First-principles data

r²SCAN ΔSCF on r²SCAN+rVV10 geometries predicts that a surface Cu atom (bonded to H and 9 Cu, and to Si of the adsorbate; 0.1 Å above the adsorbate-free surface's top heavy atom) beside the adsorbed product of the step SiH3* → SiH2* + H* (earlier: SiH4 dissociates at its bond to H) on pristine copper (111) substrate (adsorbed at an areal density of 1.14/nm²) (remark: its lab check passed, but had no case like this; the product may have lower forms) has a Cu 2p3/2 binding energy (referenced to the Fermi level, calibrated to one measured line) of 933.02 eV, a Cu 2p3/2 relative binding energy (substrate line set to zero) of 0.22 eV, an initial-state contribution to the Cu 2p3/2 core-level shift relative to the substrate peak of 0.27 eV and a final-state contribution to the Cu 2p3/2 core-level shift relative to the substrate peak of -0.05 eV.

r²SCAN+rVV10 gives perovskite-structured PbTiO3 ((111)-oriented film under 0% biaxial strain, space group Cm) (remark: not checked against measurements) a Ti effective coordination number of 5.1, a largest titanium shift from the ideal position of 0.27 angstrom and a largest oxygen shift from the ideal position of 0.02 angstrom.

transition-state theory on PBEsol with r²SCAN+rVV10's prefactor gives a single W atom adsorbed on Ag(110) (remark: the same calculation in r2SCAN+rVV10 missed its lab check on barriers; the adatom is metastable, as it's lower once it enters or rearranges the surface; the prefactor is assumed, and may be tenfold off; only a scale, as the barrier is under 3 kT) a surface exchange rate per path for the adatom at 100 °C of 1.2e+11 s⁻¹, a surface exchange rate per path for the adatom at 250 °C of 2.9e+11 s⁻¹ and a surface exchange rate per path for the adatom at 400 °C of 4.6e+11 s⁻¹.

r²SCAN on HSE06 geometries predicts that tantalum replacing zirconium paired with an oxygen vacancy in monoclinic zirconia (charge 0, spin 1/2, on the O site with 4 Zr at a mean 2.21 Å, about C1 symmetry, nucleus: Zr with 7 O at 2.04 to 2.27 Å, 3.58 Å from the atom with the most spin) (remark: hardly checked against measurements for such a metal; the isotropic part is numerically unsure by about 3 MHz; the isotropic part lacks core polarization; in a test radical the isotropic part was over 25% off the all-electron value) has an isotropic ⁹¹Zr HFCC of -4.46 MHz.

harmonic transition-state theory on RPBE//rev-vdW-DF2 predicts that the reaction MoH2(EtCp)2* → MoH2(cyclo[C(CH2CH2)CHCHCHCH])(EtCp)* + H* on Mo(110) precovered with 9.1 O per nm² (1.75 nm² cell) (remark: an adsorbate's ring lies on the surface, and has nearly left its metal; may be too fast, as any rise to the separated fragments isn't counted) has a log10 of the rate constant of the forward reaction in s⁻¹ at 200 °C of -3.0, a log10 of the rate constant of the forward reaction in s⁻¹ at 300 °C of -0.5 and a log10 of the rate constant of the forward reaction in s⁻¹ at 400 °C of 1.3.

DFT-HSE06 predicts that nitrogen replacing arsenic in ordered AlSb0.5As0.5 (space group P-4m2) (ordered alloy) has a closest nitrogen–aluminum distance, charge state 0 of 2.03 angstrom and a displacement of N from the lattice site in charge state 0 of 0.01 angstrom.

rev-vdW-DF2 gives the reaction Pt(CH3)3(Cp)* + H* → Pt(CH3)2(Cp)* + CH4* on Pt(111) (remark: this method puts whole depositions too far uphill; an adsorbate's ring lies on the surface, and has nearly left its metal) a ΔE_rxn (species adsorbed separately) of -2.09 eV.

r²SCAN+rVV10 predicts that an unsupported 6-cation-layer (001) slab cleaved from ferroelectric o-Hf0.5Zr0.5O2 (Pca21) (polar axis c, Hf and Zr in alternate planes, 1×2 cell, with 2 × (OH⁻ added on the positive face and H⁺ added on the negative face), doped with 1 La for Hf and 1 F for O per 53 Å² cell, dopants in the outermost cation layer at the polarization's negative face) (remark: not checked against measurements) has a mean effective coordination number (ECoN) of La of 4.8, an average bond length d_avg at the La site of 2.372 angstrom, an average net Bader charge per La atom of 2.20 e, a ⟨N_cat⟩ of F of 2, an average bond length d_avg at the F site of 2.450 angstrom and an average net Bader charge per F atom of -0.79 e.

r²SCAN+rVV10 gives anatase TiO2:S (1 S_O per 16 f.u.) (SG P1, stress = 0) (remark: not checked against measurements; functionals give different space groups) an O-projected weight of the valence band edge of 0.52, a S-projected weight of the valence band edge of 0.30, a Ti-projected weight of the valence band edge of 0.18 and a normalized projection of the CBM onto Ti atoms of 0.98.

ωB97M-V//ωB97X-D3(BJ) gives the protonolysis reaction Sn(CH3)Cl3(g) + HCl(g) → SnCl4(g) + CH4(g) an Eckart tunneling correction factor for the highest transition state at 100 °C of 3.7, an Eckart tunneling correction factor for the highest transition state at 200 °C of 2.1, an Eckart tunneling correction factor for the highest transition state at 300 °C of 1.6 and an Eckart tunneling correction factor for the highest transition state at 400 °C of 1.4.

DFT-HSE06 gives nitrogen replacing oxygen paired with a silicon-on-hafnium antisite in HfSiO4 (hafnium silicate) (space group I41/amd) (charge 0, spin 1/2, about Cs symmetry, nucleus: Si with 5 O at 1.80 to 2.00 Å, 1 N at 1.93 Å and 1 Si at 2.61 Å, part of the defect, 1.93 Å from the atom with the most spin) (remark: the isotropic part lacks core polarization) a ²⁹Si A-tensor principal component of least magnitude of 42.4 MHz, an intermediate-magnitude principal value of the ²⁹Si hyperfine tensor of 43.2 MHz and a largest-magnitude principal value of the ²⁹Si hyperfine tensor of 46.1 MHz.

LAK with a full core hole on r²SCAN geometries predicts that an O atom (of a hydroxyl; neighbours Ga at 2.03 Å (which has 5 O), Ga at 2.10 Å (5 O), In at 2.31 Å (6 O); H at 0.971 Å; 0.97 Å from the defect) at interstitial H (charge +1; as a hydroxyl; nearest metals Ga at 2.5 Å, In at 2.6 Å, Ga at 2.6 Å, Ga at 2.7 Å and In at 2.8 Å) in amorphous In-Ga oxide (In:Ga = 1:1) (1 eV broadening, energy scale calibrated to ZnO's measured peak) (remark: such values missed their lab check; a learned potential made the glass; includes a lasting rearrangement of the glass) has an O K-edge absorption onset at a cross section of 0.25 Mb of 533.64 eV, a normalized first moment of the O K-edge XAS spectrum over 528–548 eV of 539.72 eV, a photon energy of the 1st of 3 absorption maxima at the oxygen K edge of 536.1 eV, an O K-edge absorption peak energy (2nd of 3 peaks) of 538.9 eV and a position of the 3rd of 3 oxygen K-edge X-ray absorption peaks of 542.8 eV.